HSE06 gives an Au-on-Ga substitution in β-gallium oxide (lowest formation energy configuration for each q) (remark: the supercell may bias an open shell's anisotropy; not checked against measurements) a Fermi level above EV at which the stable charge state changes between +1 and 0, for a hydrostatic volume change of -1.5% of 2.028 eV, a Fermi level above EV at which the stable charge state changes between +1 and 0, for a hydrostatic volume change of +1.5% of 1.940 eV, a (+1/0) charge transition level above the VBM at -2% biaxial strain in the (001) plane of 2.083 eV, a (+1/0) charge transition level above the VBM at +2% biaxial strain in the (001) plane of 1.776 eV, a thermodynamic transition level ε(+1/0) relative to the valence band maximum, uniaxial stress along [100] giving -1% strain of 1.980 eV and a thermodynamic transition level ε(+1/0) relative to the valence band maximum, uniaxial stress along [100] giving +1% strain of 1.986 eV.
HSE06 predicts that a Si monovacancy in zircon-type hafnium silicate (lowest formation energy configuration for each q) (remark: the same atoms are lower as another defect; the supercell may bias an open shell's anisotropy; not checked against measurements) has a Fermi level above EV at which the stable charge state changes between 0 and -1, for a hydrostatic volume change of -1.5% of 2.298 eV, a Fermi level above EV at which the stable charge state changes between 0 and -1, for a hydrostatic volume change of +1.5% of 2.306 eV, a (0/-1) charge transition level above the VBM at -2% biaxial strain in the (001) plane of 2.323 eV, a (0/-1) charge transition level above the VBM at +2% biaxial strain in the (001) plane of 2.290 eV, a CTL (0/-1) from the valence band edge at -1% strain, [100] uniaxial loading, most favourable orientation of 2.312 eV and a CTL (0/-1) from the valence band edge at +1% strain, [100] uniaxial loading, most favourable orientation of 2.300 eV.